DFT results

the Rh3Si (101) surface in I4/mcm (film thickness 6.5 Å) was studied in GGA-PBEsol, where its density of states within about 0.2 eV of the Fermi energy equals 1.059 states/eV per atom. Within r²SCAN, silicon incorporated on the indium sublattice (4-fold site) in Al4AuBa2In3 in P-4m2 (with 6.67% silicon) is found to have a density of states within about 0.4 eV of the Fermi energy of 0.374 states/eV per atom.